Simulation summary

With DFT (r2SCAN), we obtain for MgAl2O4 spinel (space group Fd-3m) a calculated Eg (direct) of 6.24 eV. Calculations on UZr₄N₅ (space group I4/m, no. 87) with DFT (PBE) yield a calculated band-gap energy of 0.00 eV. With r²SCAN+U, we obtain for Na₂CoCl₄ (sodium tetrachlorocobaltate) (space group Pnma, no. 62) an E_form of -1.65 eV per atom. With DFT (r2SCAN), we obtain for Ag₂XeF₆ (space group Cmce, no. 64) a total magnetic moment per atom of 0.00 μB/atom. With hybrid DFT (HSE06), we obtain for Cs2KCd3P3 (space group P-62m) a calculated Eg (direct) of 0.96 eV. With hybrid DFT (HSE06), we obtain for NaSrP (space group P6₃/mmc, no. 194) a calculated Eg (direct) of 1.92 eV, a volumetric mass density of 3.11 g/cm^3 and a signed distance to the hull of all other phases (positive above) of 86 meV per atom. With DFT (PBE), we obtain for bromellite (beryllium oxide) a bulk modulus B0 of 209 GPa. Experimentally, it has a bulk modulus of 220.1 GPa (wurtzite). Calculations on KBeF₃ (potassium trifluoroberyllate) (space group P2₁2₁2₁, no. 19) with DFT (PBE) yield a volumetric mass density of 2.22 g/cm^3, a signed distance to the hull of all other phases (positive above) of -12 meV per atom and an energy of cohesion of 4.76 eV per atom.